Calculated properties

| Formula | Symmetry | System | Method | Remark | Result | lab value |
|---|---|---|---|---|---|---|
| Co$_3$MnSe$_2$Te$_2$ | Cmm2 | - | PBEsol+DMFT | - | calculated band gap E$_g$ 0.00 eV | - |
| O$_6$SnV$_2$ | P-31m | no spin | WC | - | DOS near E$_F$ (about ±0.4 eV) 0.662 states/eV per atom | - |
| NaScS2 | R-3m | -3% uniaxial strain along [11-20] | PBEsol | without LO-TO splitting | maximum zone-center phonon frequency (no LO-TO splitting) 351 cm-1 | - |
| CuCrO2 | P63/mmc | - | HSE06 | - | calculated band gap E$_g$ 3.08 eV | CuCrO2 (R-3m): band gap = 3.2 eV |
| delafossite AgAlO2 | R-3m | +1.5% uniaxial strain along [11-20] | DSH | - | strong-absorption onset (α = 10 μm⁻¹) 5.008 eV; optical reflectivity at a wavelength of 589 nm 13.14 %; refractive index at 589 nm 2.137; extinction coefficient k at 589 nm 0.000; refractive index at 193 nm 2.350; extinction coefficient k at 193 nm 2.085 | - |
| C22H24S2 | P-1 | - | PBEsol+D3(BJ) | doubtful | hole effective mass m$_h$* harmonically averaged over directions 4.393 m₀ | - |
| KIrTe2 | P-3m1 | - | SevenNet-0 (machine-learned potential) | without LO-TO splitting | maximum zone-center phonon frequency (no LO-TO splitting) 137 cm-1 | - |
| LuTaSe4 | P2/c | at 0.5 GPa | PET-OMat-S (machine-learned potential) | - | average volume per atom 24.6 A^3/atom | - |